| compound | space group | functional | ΔHf [eV/atom] |
|---|---|---|---|
| CsRb2AuPb3Sn | Pmn21 | r2SCAN+rVV10 | -0.36 |